| Formula | Space group | Theory | Remark | Mixing energy relative to ZnSe and HgSe in the F-43m structure [meV per atom] |
|---|---|---|---|---|
| ordered Zn0.75Hg0.25Se | P-43m | HSE06 hybrid DFT | doubtful: it includes the strain energy of another functional's geometry | 13.13 |